DFT results

r²SCAN run on cubic Mg6SiO8 (Fm-3m, cubic) finished: formation energy = -3.0 eV per atom
r²SCAN run on orthorhombic Ca3Ta2O8 (Cmce, orthorhombic), temperature: 600 K finished: frequency below which heat is carried (50%) = 47 cm-1, frequency below which heat is carried (90%) = 175 cm-1
r²SCAN run on B4C (Cm) finished: powder d = 1.36 pm/V, largest d with pump and harmonic polarised alike = 2.67 pm/V, Miller ratio = 0.007 pm/V
r2SCAN+rVV10 and r2SCAN run on cubic Hg3Se2Cl2 (I2_13, cubic) finished: strongest Raman line = 181 cm-1, strongest Raman line percent of area = 31, strongest Raman line efficiency = 1700 ×10⁻⁹ per cm per sr, total Raman efficiency = 5600 ×10⁻⁹ per cm per sr, mean electronic permittivity = 5.53
GGA-PBEsol run on tetragonal Sc5Rh4Si10 (P4/mbm, tetragonal) finished: highest phonon energy = 62 meV
r2SCAN with spin–orbit coupling run on TiRuIrGa (F-43m), holes (remark: The undoped crystal's own electrons and holes change the coefficient by 10 μV/K or more up to 10¹⁹ per cm³ at 300 K, up to 10²⁰ at 600 K and up to 10²⁰ at 900 K, and the second set's often at heavier doping and lower temperature too. Those values hang on the gap, and on giving electrons and holes the same relaxation time. HSE06 gives these bands a gap of 0.52 eV) finished: Seebeck coefficient at 900 K (doping 1e+18 per cm³) = 41 μV/K, Seebeck coefficient at 900 K (doping 1e+19 per cm³) = 46 μV/K, Seebeck coefficient at 900 K (doping 1e+20 per cm³) = 83 μV/K
r²SCAN run on Nb3Au2 (I4/mmm), at 300 K finished: cubic forces at classical thermal displacements percent of harmonic = 14, four phonon percent of heat carrying phonons scattering = 7, tunnelling percent of conductivity = 1
r2SCAN with spin–orbit coupling run on monoclinic Ag2HgSnTeS3 (Cm, monoclinic), valence-band holes (remark: The undoped crystal's own electrons and holes change the coefficient by 10 μV/K or more up to 10¹⁹ per cm³ at 300 K, up to 10²⁰ at 600 K and up to 10²⁰ at 900 K, and the second set's often at heavier doping and lower temperature too. Those values, of which some even have their sign reversed, hang on the gap, and on giving electrons and holes the same relaxation time. r2SCAN usually makes a gap too narrow. HSE06 gives these bands a gap of 0.66 eV) finished: Seebeck coefficient at 900 K (doping 1e+18 per cm³) = -58 μV/K, Seebeck coefficient at 900 K (doping 1e+19 per cm³) = -18 μV/K, Seebeck coefficient at 900 K (doping 1e+20 per cm³) = 226 μV/K, Seebeck coefficient at 900 K (doping 1e+21 per cm³) = 130 μV/K
r²SCAN run on KNOF2 (Pnma) finished: rms displacement at 298 K (O, a) = 0.227 Å, rms displacement at 298 K (O, b) = 0.201 Å, rms displacement at 298 K (O, c) = 0.177 Å, rms displacement at 298 K (F, a) = 0.188 Å, rms displacement at 298 K (F, b) = 0.146 Å, rms displacement at 298 K (F, c) = 0.195 Å
r²SCAN run on monoclinic Ba(BrO3)2 (C2/c, monoclinic) (remark: without LO-TO splitting) finished: highest zone-center phonon = 828 cm⁻¹
HSE06 with spin–orbit coupling run on cubic Sc2O3 (Ia-3, cubic), valence-band holes finished: highest power factor over relaxation time (300 K) = 20 ×10¹⁰ W/(m K² s), highest power factor over relaxation time (600 K) = 25 ×10¹⁰ W/(m K² s), highest power factor over relaxation time (900 K) = 26 ×10¹⁰ W/(m K² s)
r2SCAN+rVV10 run on monoclinic Ba6PdS5 (C2/m, monoclinic) finished: rms displacement at 298 K (S, a) = 0.108 Å, rms displacement at 298 K (S, b) = 0.108 Å, rms displacement at 298 K (S, c) = 0.109 Å
r²SCAN run on hexagonal LaVGe3 (P6_3/mmc, hexagonal) finished: rms displacement along one axis at 298 K (La) = 0.080 Å, rms displacement along one axis at 298 K (V) = 0.071 Å, rms displacement along one axis at 298 K (Ge) = 0.077 Å
HSE06 with spin–orbit coupling run on NbO2 (I41/a), electrons finished: highest power factor over relaxation time (300 K) = 13 ×10¹⁰ W/(m K² s), highest power factor over relaxation time (600 K) = 38 ×10¹⁰ W/(m K² s), highest power factor over relaxation time (900 K) = 64 ×10¹⁰ W/(m K² s)
r²SCAN run on monoclinic PbSeO4 (P2_1/c, monoclinic), temperature: 300 K finished: lattice thermal conductivity = 0.83 W/(m K), isotopically pure lattice thermal conductivity = 0.83 W/(m K), lattice thermal conductivity in 100 nm grains = 0.76 W/(m K), lattice thermal diffusivity = 0.39 mm²/s, isochoric heat capacity = 2.11 MJ/(m³ K), heat capacity weighted anharmonic linewidth percent of frequency = 7.3
r²SCAN run on cubic Si3As4 (P-43m, cubic) (remark: without LO-TO splitting) finished: highest zone-center phonon = 431 cm⁻¹